{"formula": "CuAlO₂", "sg": "P6₃/mmc", "xc": "r²SCAN", "calculated electronic band gap [eV]": 2.25}
{"formula": "Ca₈Hf₃GeO₁₆", "sg": "P2₁/m", "case": "ion: Mn2+", "xc": "r²SCAN+U, scaled to measurement", "Mn²⁺ emission energy (r2SCAN+U) [eV]": 1.78}
{"formula": "Ca₄GeSeS₄", "sg": "P2₁/m", "xc": "r²SCAN+rVV10", "total magnetic moment per atom [μB/atom]": 0.00}
{"formula": "BaSrZr₂O₆", "sg": "Pmc2₁", "xc": "HSE06", "calculated min. direct gap [eV]": 5.04, "calculated electronic band gap Eg with SOC included [eV]": 4.99}